Computed values

crystal  space group  case  functional  remark  result
ZrTi2MoZn2  Cmmm  -1.5% uniaxial strain along [001]  MACE-MPA-0 (machine-learned potential)  -  strain-induced change in total energy 1.434 meV atom⁻¹; uniaxial stress (tension positive) -1.814 GPa
Al2CuO4  Fd-3m, no. 227  [001] axis strained uniaxially by -0.5%  CHGNet 0.3.0 (machine-learned potential)  -  strain-induced change in total energy 0.068 meV atom⁻¹; uniaxial stress (tension positive) -0.437 GPa
LaFe4Al8  I4/mmm  -2.25% biaxial strain in the (001) plane  DFT-PBEsol  -  strain-induced change in total energy 15.00 meV atom⁻¹; mean in-plane stress σ_∥ (positive = tensile) -7.310 GPa
BiSnInAg3  R3, no. 146  shear strain of +3% between the [0001] and [1-100] directions  PET-OMat-S (machine-learned potential)  doubtful: the cells may differ in a second way, such as a distortion that only some of them made, so their differences needn't come from the stated change  strain-induced change in total energy -0.001 meV atom⁻¹; tangential stress 0.163 GPa